crystal, space group, case, theory, remark, result, experimental value
Ti3Ga5, "Pmmm, orthorhombic", -, HSE12, -, electronic DOS in a window of about ±0.2 eV centered on the Fermi energy 0.335 states/eV per atom, -
CdInSbSe, R3m, -, GGA-PBEsol, -, wavenumber of the lowest-lying optical phonon at the Brillouin zone centre (negative if imaginary) 31.99 cm-1, -
Ca2Cu2PAs, P-6m2, -, HSE06 hybrid DFT, -, bulk modulus 71 GPa, -
GeSiS4, "I-4, tetragonal", -, GGA-PBEsol, -, average electron effective mass 0.80 m_0, -
Au2BrI, "P-42_1m, tetragonal", -1% uniaxial strain parallel to [110], r2SCAN-L, -, calculated lowest direct bandgap 1.752 eV, -
Ca4Mg2SSe5, "C2/m, monoclinic", -, PET-OMat-S+D3(BJ) (machine-learned potential), -, volume per atom 23 Å³ per atom, -
MgCdHg3O5, "P1, triclinic", -, DFT-LDA, -, formation enthalpy -1.0 eV/atom, -
Al4AsS3, I4/mmm, -, HISS, -, calculated Eg 0.0 eV, -
Ti2ZnN, "P6_3/mmc, hexagonal", +2% (0001) biaxial strain, HISS, without LO-TO splitting, highest optical phonon frequency at Γ 596 cm-1, -
K4HClBr2, P2/m, -, HSE06 hybrid DFT, -, unit-cell edge length a 7.816 angstrom; lattice constant b 4.517 angstrom; lattice parameter c 7.848 angstrom; mass density 2.240 g/cm3; average nearest-neighbor distance ⟨dNN⟩ 3.133 angstrom; β (conventional cell) 109.3 degrees, -
Sn2Pb9Si, P3m1, -, r2SCAN meta-GGA, -, wavenumber of the lowest-lying optical phonon at the Brillouin zone centre (negative if imaginary) 13.09 cm-1, -
Mg4Pd6SbAs, "C2/m, monoclinic", -, SOGGA11, -, formation enthalpy -0.6 eV/atom, -
Ti3Ta, "Cmcm, orthorhombic", in the unit cell of Ti3V, HSE06 hybrid DFT, -, calculated Eg 0.0 eV, "unstrained Ti3Ta (phase not stated): band gap = 0 eV (a metal, no gap)"
Ti4TaNbMo6, "Cm, monoclinic", -, r2SCAN meta-GGA, -, electronic DOS in a window of about ±0.4 eV centered on the Fermi energy 0.863 states/eV per atom; maximum phonon frequency at Γ (simulation cell) 279.4 cm-1; formation energy referenced to the Amm2 phases of Ti2NbMo3 and Ti2TaMo3 0.240 meV/atom, -
TiGeO4, "I-4m2, tetragonal", "(110) in-plane biaxial strain of -3.6%, no out-of-plane cell relaxation", SG4, -, calculated lowest direct bandgap 2.718 eV, -
BaCu2P2, "I4/mmm, tetragonal", -, MACE-MPA-0 (machine-learned potential), -, formation enthalpy -0.5 eV/atom, -
Ta2NbTi3C3, "P3m1, trigonal", -, WC, -, electronic DOS in a window of about ±0.2 eV centered on the Fermi energy 1.042 states/eV per atom, -
AcAg2BS4, I222, -, PET-OMat-S (machine-learned potential), -, volume per atom 20 Å³ per atom, -
AgZrSe2, "P-3m1, trigonal", -, PET-MAD-S 1.6 (machine-learned potential), -, wavenumber of the lowest-lying optical phonon at the Brillouin zone centre (negative if imaginary) 61.17 cm-1, -
TiRh4, "I4/mmm, tetragonal", -, GGA-PBEsol, -, volume per atom 14 Å³ per atom, -
Rh3Zn2Sb, "P-3m1, trigonal", "uniaxial strain ∥ [11-20]: +3%, transverse dimensions constant", r2SCAN meta-GGA, -, wavenumber of the lowest-lying optical phonon at the Brillouin zone centre (negative if imaginary) 88.47 cm-1, -
Na3InI3Cl3, "P1, triclinic", -, r2SCAN meta-GGA, -, formation enthalpy -1.5 eV/atom, -
ScAl4P5, I-4, on the lattice of ScAl4As5, HSE06 hybrid DFT, -, wavenumber of the lowest-lying optical phonon at the Brillouin zone centre (negative if imaginary) 147.7 cm-1, -
GaAl3As4, "P-4m2, tetragonal", -, PET-OMat-S (machine-learned potential), -, direction-averaged lattice contribution to the thermal conductivity at room temperature 36.26 W/mK; lattice thermal conductivity κ⊥ (normal to c) at room temperature 38.63 W/mK; phonon thermal conductivity along the c-axis at room temperature 31.52 W/mK; average κL at room temperature (isotopically pure) 36.57 W/mK, -